gaseous SeO2(OH)2, name: dihydroxodioxoselenium by ωB97X-D3(BJ) → ZPE 0.969 eV, lowest harmonic vibrational wavenumber 184 1/cm, max. harmonic vib. freq. 3801 1/cm
gaseous AlMe(dmae)⁻, singlet, anion of: (2-dimethylaminoethoxo)(methyl)aluminium by ωB97X-D3(BJ) → ZPE 4.889 eV
gaseous MoMe(CO)3⁻, singlet, anion of: tricarbonyl(methyl)molybdenum by ωB97X-D3(BJ) → ZPE 1.589 eV
gaseous HfCl3(OAc)⁺, doublet, cation of: (acetato)trichlorohafnium by ωB97X-D3(BJ) → ZPE 1.500 eV
gaseous WS3, name: tungsten trisulfide by ωB97X-D3(BJ) → ZPE 0.139 eV
gaseous iPr, name: isopropyl radical by ωB97X-D3(BJ) → ZPE 2.409 eV
gaseous C5Me5⁻, singlet, anion of: pentamethylcyclopentadienyl radical by ωB97X-D3(BJ) → ZPE 5.915 eV
gaseous SiMe2Br⁺, singlet, cation of: bromodimethylsilicon by ωB97X-D3(BJ) → ZPE 2.035 eV